First-principles data

With DFT (PBEsol), we obtain for Na2CdBrCl3 in Amm2 (remark: doubtful) a hole eff. mass (directional harmonic avg.) of 1.197 m0.
With rVV10, we obtain for a sheet of Sb3AsSe6 in P21/m (2 layers) a hole eff. mass (directional harmonic avg.) of 0.570 m0.
With DFT (PBEsol), we obtain for Pb2CN2Br2 in C2/m a hole eff. mass (directional harmonic avg.) of 0.622 m0, a G_VRH of 14.05 GPa, an isotropic Young's modulus in the Voigt–Reuss–Hill (VRH) scheme of 37.37 GPa, an ω_max(Γ) of the simulation cell of 1969 cm⁻¹, a VRH Poisson's ratio of 0.330 and a polycrystalline longitudinal sound velocity of 2.925 km/s.
With EV93, we obtain for Ba2AuN in R-3m (remark: doubtful) a hole eff. mass (directional harmonic avg.) of 0.570 m0.
Calculations on YGaSe2 in R-3m with BEEF-vdW yield a hole eff. mass (directional harmonic avg.) of 0.225 m0.
Calculations on Al4SnSiSe2 in I-4 with HSE03 yield a hole eff. mass (directional harmonic avg.) of 0.482 m0 and an excess enthalpy over a mechanical mixture of I-42d Al2SiSe and I-42d Al2SnSe of 12.18 meV per atom.
With rVV10, we obtain for a nanosheet of SnTeS4 in C2/m (3 layers) a hole eff. mass (directional harmonic avg.) of 0.593 m0.
Calculations on a nanosheet of SnGeS2Se2 in P21/m (2 layers) with DFT (r2SCAN) yield a hole eff. mass (directional harmonic avg.) of 0.441 m0.
With DFT (PBEsol), we obtain for LaCrCl6 in Fm-3m a hole eff. mass (directional harmonic avg.) of 2.940 m0, a G_VRH of 16.43 GPa, an isotropic Young's modulus in the Voigt–Reuss–Hill (VRH) scheme of 43.60 GPa, a C11 of 105.8 GPa, a C12 of 9.92 GPa and a C44 of 6.42 GPa.
Calculations on Zn2CdHgAs8 in C222 with DFT (r2SCAN) (remark: doubtful: the gap is so narrow that the bands may be inverted) yield a hole eff. mass (directional harmonic avg.) of 0.656 m0.
Calculations on CaSb2O4 in C2/m with rVV10 yield a hole eff. mass (directional harmonic avg.) of 1.321 m0.
With TASK, we obtain for AuInTe2 in Pccm a hole eff. mass (directional harmonic avg.) of 0.449 m0.